Calculated properties

[DD-r2SCANH] Sr3Al2MoO9 (space group No. 164), neutral vacancy on the strontium sublattice (site 2 of 2), 45-atom cell: computed largest eigenvalue gap in the neighborhood of the Fermi level = 2.104 eV, computed highest occupied to lowest unoccupied eigenvalue gap = 1.294 eV, cell spin magnetic moment = 2 Bohr magnetons, maximum spin magnetic moment on a single atom = 0.484 Bohr magnetons
[r²SCAN] FePtPdNi5 (space group No. 38), zinc incorporated on the platinum sublattice, 1 in 4 (remark: doubtful: the average over energy may be far from the value at the Fermi level itself, and can even change the other way): spin polarisation of the electronic states near the Fermi level = -64.50 %
[MGGAC] Al3AsSb2 (space group No. 186), (10-10) surface, 7.3 Å film: IP = 5.51 eV
[PBEsol] CuCdHgAlSe4 (space group No. 82): bulk modulus B = 61 GPa
[r²SCAN] V2Cr3 (space group No. 139): unit-cell parameter a = 2.878 Å, c lattice constant = 14.46 Å
[r2SCAN+rVV10] MgScS2 (space group No. 166), neutral vacancy on the magnesium sublattice, 28-atom cell, from the pure elements: formation energy E_f = -0.23 eV
[optB88-vdW] ordered Hf0.5Ti0.5Ir2Zn (space group No. 123) (remark: doubtful): mean density of states in a window of roughly ±0.4 eV centred on EF = 0.225 states/eV per atom
[LDA] ordered Si0.5Ge0.25Sn0.25 (space group No. 40), carbon incorporated on the germanium sublattice, 1 in 8 (remark: doubtful: it includes the strain energy of another functional's geometry): energy of substitution = 1.85 eV
[WC] PtNb2S6, neutral S vacancy (site 1 of 3) in a sheet, 27-atom cell, from the pure elements: formation energy E_f = 2.70 eV
[r2SCAN+SOC] BaCuBi (space group No. 187): E_f = -0.64 eV atom⁻¹
[PBEsol] GeCu2O4 (space group No. 15), iron incorporated on the copper sublattice, 1 in 8 (remark: doubtful: it relaxed to a cell whose proportions differ from the given one's by over 8%): cell spin magnetic moment = 3.924 Bohr magnetons, maximum spin magnetic moment on a single atom = 3.680 Bohr magnetons
[LDA] W2Mo3Se10 (space group Cm), sheet, 1 layer: electron affinity χ = 4.04 eV
[r²SCAN] ZrNiSi (space group No. 186), (11-20) surface, 6.0 Å film (remark: doubtful: it includes the strain energy of another functional's geometry): surface formation energy = 2.26 J m⁻²
[r²SCAN] SrIn2P2 (space group No. 166), (11-20) surface, 8.2 Å film: IP = 3.66 eV
[HSE03] Sc2Se3 (space group P21/m), (010) surface, 9.5 Å film: computed E_gap = 1.98 eV; vs experiment: bulk Sc2Se3 (Fddd): band gap = 2.13 eV
[PBEsol] Y3Ag2Al (space group No. 12): θD^el = 254.4 K